DFT results

HISS+SOC gives trigonal BaGaSnH (P3m1, no. 156) a calculated energy band gap of 0.93 eV.

vdW-DF gives monoclinic NbW2S3Se3 (Cm, no. 8) a calculated energy band gap of 0.00 eV.

vdW-DF-C09 predicts that a (010)-oriented orthorhombic TlCdSb surface (Pnma, no. 62) (4.9-Å-thick slab) has a calculated energy band gap of 0.36 eV.

HISS gives a (11-20)-oriented rhombohedral Pt2AgB surface (R3m, no. 160) (9.1-Å-thick slab) a calculated energy band gap of 0.00 eV.